DFT results

| compound | system | method | remark | result |
|---|---|---|---|---|
| hydroxylated α-Al2O3(0001) with a bridging OH density of 15.3 nm⁻² | band of the rock of CH3 bonded to Si (the 3rd highest in wavenumber of 3 such; one mode per cell) at the reacting site after the step O-H* + SiMe3Cl → O-SiMe3* + HCl, 1.4 nm² supercell | rev-vdW-DF2 | not checked against measurements; the product may have lower forms | infrared intensity per cell for polarization perpendicular to the surface 0.0 km/mol |
| isolated neutral Li–Cl atom pair | head-on impact, CM-frame energies, lowest electronic state obtained | scalar-relativistic LDA | not checked against measurements | r_min(E = 1 eV) 1.320 Å; r_min(E = 3 eV) 1.260 Å; r_min(E = 10 eV) 1.115 Å; r_min(E = 30 eV) 0.881 Å; r_min(E = 100 eV) 0.591 Å; r_min(E = 300 eV) 0.4021 Å |
| pristine W(110) | trimethylaluminium adsorbed on a full inhibitor layer of aniline (bound by aniline → C6H6N* + ½ H2; 2.0 per nm²), less one molecule per cell,, 1.48 nm² surface unit cell | rev-vdW-DF2//r2SCAN+rVV10 | not checked against measurements | molecular ΔE_ads (negative for binding) -1.88 eV |
| trisilylamine adsorbed on fluorinated wurtzite ZnO(10-10), with 11.9 F per nm² | molecular adsorption, coverage 0.75 nm⁻² | ωB97M-V//r2SCAN+rVV10 | not checked against measurements; the surface is metastable, as it has a lower form; a bond of the surface opens | ΔE_ads (negative means binding) -0.99 eV |